r²SCAN gives NaAgCd4Ga2Se8 [Pm] a ΔH_f of -0.76 eV per atom.
PET-MAD-S 1.6 (machine-learned potential) gives GeSSe [Cc, #9] a ΔH_f of -0.37 eV per atom.
PBEsol gives Hf4CuN2S [P-6m2] a ΔH_f of -1.30 eV per atom.
WC gives NiP2 [Pnnm] (remark: doubtful: it includes the strain energy of another functional's geometry) a ΔH_f of -0.48 eV per atom. When NiP2 (C2/c) is measured, the formation enthalpy is -30.9 kcal/mol (298 K).
PBEsol+D3(BJ) predicts that Ag₅BrI₄ [I4/mmm, #139] has a ΔH_f of -0.47 eV per atom.
HSE06 predicts that Sc₂InYN₄ [P2/m, #10] has a ΔH_f of -1.44 eV per atom.
PBEsol+D3(BJ) gives CaGa2Se4 [P-42m] a ΔH_f of -0.82 eV per atom.
r2SCAN+rVV10 gives Ni₆SiAs [P4/mmm, #123] a ΔH_f of -0.30 eV per atom.